Calculated properties

Ti2MoNi [P4/mmm] by MS1 => formation energy from the elements -0.28 eV per atom